DFT results

HSE12+SOC predicts that tetragonal MgYPt2(110) in P4/mmm (7.3 Å film) (remark: doubtful) has a density of states within about 0.2 eV of the Fermi level of 0.246 states/eV per atom.
SOGGA gives tetragonal W4Mo5(110) in I4/mmm (13.3 Å film) a density of states within about 0.2 eV of the Fermi level of 0.688 states/eV per atom.